Calculated properties

DFT (r2SCAN) predicts that an H atom in an interstitial position near the boundary between orthorhombic Hf₀.₅Zr₀.₅O₂(100) and amorphous SiO₂ (0.9 Å into the amorphous SiO2 from interface 1, bonded to 1 O at charge +1, bonded to 1 Si at charge -1) (remark: one site in one model; a metastable level in HSE06; the H stays a proton, with its electrons on the stack's own atoms; the same calculation in HSE06 missed its lab check) has a thermodynamic transition level (0/-1) with respect to the valence band maximum of orthorhombic Hf₀.₅Zr₀.₅O₂ of 1.66 eV.